Computed values

When LaAuPdGe2 (I-4m2, tetragonal) is calculated with MACE-MPA-0 (machine-learned potential), the average volume per atom is 20.5 Å^3/atom.

We ran r2SCAN meta-GGA on BaMgS2 (Pmmn, orthorhombic) and found that its average volume per atom is 25.5 Å^3/atom.

We ran PBEsol on HSE06 bands+SOC on ordered Sc0.5In0.25Al0.25N (Cmmm, orthorhombic) (under biaxial strain of -2% in the (100) plane) and found that its isotropically averaged electron mobility μe at 300 K is 327.0 cm²/Vs, its electron drift mobility at 300 K, perpendicular to the strain plane is 477.1 cm²/Vs, its hole mobility μh at 300 K (averaged over directions) is 301.3 cm²/Vs, its μp (∥ strained plane, avg., 300 K) is 335.2 cm²/Vs and its μp normal to the strained plane at 300 K is 233.6 cm²/Vs.

When AgCuAl2 (Cmme, orthorhombic) (lattice fixed to that of IrCuAl2) is calculated with DFT-LDA, the theoretical bandgap is 0.00 eV.

We ran r²SCAN+D3(BJ) on ZrTaSeTe3 (P3m1, trigonal) (under biaxial strain of +1% in the (0001) plane) (remark: without LO-TO splitting) and found that its highest optical phonon frequency at Γ is 251 cm^-1.

We ran SCAN on ordered HfS1.25Te0.75 (Pm, monoclinic) (remark: doubtful: it includes the strain energy of another functional's geometry) and found that its formation energy per atom is -1.44 eV atom⁻¹.

When nickel germanide (P6/mmm, hexagonal) is calculated with r2SCAN meta-GGA, the average DOS within approximately ±0.2 eV of the Fermi level is 0.610 states/eV per atom, the intraband plasma frequency ωp (isotropic average) is 5.016 eV, the free-carrier plasma energy in the ab plane is 3.999 eV, the ωp ∥ c is 6.596 eV, the bulk resistivity × MFP, directional mean is 10.36 10⁻¹⁶ Ω m² and the resistivity–mean free path product in the basal plane is 13.83 10⁻¹⁶ Ω m².

We ran GGA-PBEsol on GaAlSb2 (R3m) and found that its modulus of rigidity (Hill average) is 29.92 GPa, its aggregate Young's modulus Y (VRH) is 75.53 GPa, its energy difference ΔE with respect to the P-4m2 phase is -2.25 meV per atom, its Poisson's ratio νH in the Hill approximation is 0.262 and its Vickers hardness (empirical model) is 4.518 GPa. Experimentally, Al0.5Ga0.5Sb (alloy, F-43m) has a Knoop hardness of 335 kgf/mm² (polycrystal).

When Mo2RhAl (Pmmm, orthorhombic) is calculated with r2SCAN meta-GGA, the average DOS within approximately ±0.2 eV of the Fermi level is 0.558 states/eV per atom and the average Fermi velocity is 4.419 10⁵ m/s.

We ran HISS+SOC on HfNbV4 (F-43m, cubic) and found that its average volume per atom is 15.2 Å^3/atom.

We ran LAK on ScZrTi2As2 (I4mm, tetragonal) (remark: doubtful: it includes the strain energy of another functional's geometry) and found that its formation energy per atom is -0.97 eV atom⁻¹.

When TiSeTe (P-3m1) is calculated with DFT-LDA, the average volume per atom is 21.9 Å^3/atom.

When ordered Cd0.4Hg0.6S0.6Se0.4 (Imm2, orthorhombic) ((001) biaxial strain, ε∥ = +2.4%, ε⊥ = 0) is calculated with HSE12s, the theoretical bandgap is 0.76 eV.

When VWS3Se (P3m1, trigonal) is calculated with HSE06+D3(BJ), the C44 is 24.30 GPa, the highest spin magnetic moment among all atomic sites is 1.041 μB and the Poisson's ratio νH in the Hill approximation is 0.214.

When In2SnS (I-42d, tetragonal) is calculated with mBJ, the theoretical bandgap is 0.18 eV.

We ran GGA-PBEsol on ordered In0.5Ga0.5P0.5Sb0.5 (R3m, rhombohedral) and found that its average DOS within approximately ±0.2 eV of the Fermi level is 0.150 states/eV per atom and its average Fermi velocity is 3.895 10⁵ m/s.